Simulation summary

DFT (PBEsol) run on Mo2TiHfSi8 [Pm, monoclinic], -1.6% biaxial strain in the (100) plane finished: density of states within about 0.4 eV of the Fermi energy = 0.409 states/eV per atom, total energy per atom referenced to zero strain = 5.565 meV atom⁻¹, avg. in-plane stress (+ = tension) = -3.814 GPa
SevenNet-l3i5 (machine-learned potential) run on CoPdSi4 [P4/mmm, tetragonal] (remark: doubtful: it relaxed to a cell whose proportions differ from the given one's by over 8%) finished: bulk modulus B0 = 148 GPa